Calculated properties

At the HSE06 on r2SCAN+rVV10 geometries level, a free-standing (010) film of 6 cation layers cut from polar orthorhombic (Pca21) Hf0.5Zr0.5O2 (polar axis c, Hf and Zr in alternate planes, with 2 H2O taken up on each face per 27 Å² cell) (remark: the same calculation in r2SCAN+rVV10 missed its lab check) shows a surface energy (mean of both faces, relative to the crystal and free H2O at 0 K) of -0.03 J/m² and an energy change from the bare film (per H2O taken up, negative if favorable) of -1.539 eV.
At the r2SCAN+rVV10 level, Li and B co-doped wurtzite ZnO (4.17% and 4.17% of cation sites, respectively) (stress-free, Zn44Li2B2O48 SQS supercell, one configuration) (remark: not checked against measurements) shows an electromechanical coupling kt² of 8.1 %.
At the transition-state theory on PBE0-D3(BJ) level, the gas-phase reaction SeH(OEt) → Se + EtOH (remark: not checked against measurements; the products need a change of spin) shows a log10 of the high-pressure rate constant in s⁻¹ (200 °C) of -5.4, a log10 of the high-pressure rate constant in s⁻¹ (300 °C) of -2.1 and a log10 of the high-pressure rate constant in s⁻¹ (400 °C) of 0.1.
At the r2SCAN level, B on Ge's site next to interstitial H in diamond-cubic Ge [Fd-3m] (at the measured lattice, charge 0, C3v symmetry, local vibrational mode: the 4th highest of 4, a bend or wag of H across its bond to B, 2-fold degenerate) shows a harmonic wavenumber of 488 cm-1, a harmonic wavenumber (D in place of the defect's H) of 354 cm-1 and a harmonic wavenumber (¹⁰B in place of ¹¹B at the defect's B) of 489 cm-1.
According to PBEsol + Boltzmann transport with a constant mean free path, RbAg5Se3 [P4/nbm] (r2SCAN structure) (remark: the same calculation in r2SCAN missed its lab check; its Fermi surface is small, so slight doping could change this greatly; a component's sign depends on the scattering that is assumed; so anisotropic that a polycrystal's value can lie far from the mean) has an ordinary weak-field Hall coefficient at 295 K (negative if electron-like) (field along a) of 37.7 ×10⁻¹⁰ m³/C, an ordinary weak-field Hall coefficient at 295 K (negative if electron-like) (field along c) of 33.0 ×10⁻¹⁰ m³/C and an ordinary weak-field Hall coefficient at 295 K (negative if electron-like) (averaged over directions) of 36.1 ×10⁻¹⁰ m³/C.
At the ωB97X-D3(BJ) level, the gas-phase abstraction Ga(CH3)3 + H → Ga(CH2)(CH3)2 + H2 shows an activation entropy at 298 K and 1 bar (from separated reactants, doublet path) of -85.7 J/(mol K) and a zero-point contribution to the activation enthalpy (from separated reactants, doublet path) of -5.2 kJ/mol.
At the a collision-limit estimate on ωB97M-V//PBE0-D3(BJ) level, the gas-phase reaction WF2(OH)4 → WF(OH)4 + F (remark: not checked against measurements) shows a log10 of an upper bound on the high-pressure rate constant in s⁻¹ (200 °C) of -31.8, a log10 of an upper bound on the high-pressure rate constant in s⁻¹ (300 °C) of -23.4 and a log10 of an upper bound on the high-pressure rate constant in s⁻¹ (400 °C) of -17.5.
According to r2SCAN, Na migration by the interstitial mechanism in CuAu-I ordered InGaAs2 [P-4m2] (an ordered alloy, path: the lowest for long-range travel within one plane, charge +1) (remark: a rival form or path lies close; not checked against measurements) has a migration volume (positive if pressure raises the barrier) of 3.4 Å³, a slope of the migration barrier with tensile biaxial strain in the (001) plane of -10 meV/%, a slope of the migration barrier with tensile strain under uniaxial stress along [100] of the tetragonal cell (minimum over orientations) of -33 meV/% and a slope of the migration barrier with tensile strain under uniaxial stress along [100] of the tetragonal cell (maximum over orientations) of 23 meV/%.
At the HISS + transition-state theory with a kT/h prefactor level, a regular O atom near the interface of amorphous Al2O3 on ZnO(11-20) (2.1 Å into the amorphous Al2O3 from interface 1, total charge +1, reaction: O-H → H on another O, sought towards the channel's middle) (remark: one path at one site in one model; the bonds that change differ from those named; not checked against measurements) shows a log10 of the zero-point-corrected forward rate per second (at 125 °C) of -5.5, a log10 of the zero-point-corrected forward rate per second (at 400 °C) of 2.2, a log10 of the zero-point-corrected reverse rate per second (at 125 °C) of -8.0 and a log10 of the zero-point-corrected reverse rate per second (at 400 °C) of 0.8.
At the a mean-field microkinetic model on optB88-vdW//rev-vdW-DF2 (worse than guessing on published processes) level, thermal ALD of Mo on Mo(110) from Mo(acac)3, then AlH3(N(CH3)3) (doses: 10 Pa for 2 s then 100 Pa for 10 s, with 5 s purges, acac: acetylacetonate) (remark: this model missed its lab check; the precursor already loosens a ligand as it lands; the model has no sink for the precursor's carbon, so any that stays limits growth; the cycles deposit an excess of the co-reactant's metal, with solid Al2O3 favoured; the co-reactant alone keeps depositing its own metal) shows a net Mo growth per cycle (100 °C) of 0.00 atoms/nm², a net Mo growth per cycle (200 °C) of 0.00 atoms/nm², a net Mo growth per cycle (300 °C) of 0.00 atoms/nm² and a net Mo growth per cycle (400 °C) of 0.00 atoms/nm².
At the r2SCAN level, Be and Hf co-doped wurtzite AlN (16.7% and 16.7% of cation sites, respectively) (stress-free, single Al32Be8Hf8N48 special quasirandom structure, collective polarization reversal through the hexagonal-BN-like intermediate) (remark: not checked against measurements) shows a switching barrier of 170.3 meV per formula unit, an energy of the reversed state relative to the start, with the dopants left in place of -3.9 meV per formula unit and a spontaneous polarization (half the charge switched along c) of 119.7 μC/cm².
According to r2SCAN, wurtzite AlN alloyed with Mg at 8.33% of the metal sites and O at 8.33% of the non-metal sites (stress-free, Al44Mg4N44O4 SQS supercell, one configuration) (remark: the same calculation in r2SCAN+rVV10 missed its lab check) has an electromechanical coupling kt² of 7.7 %.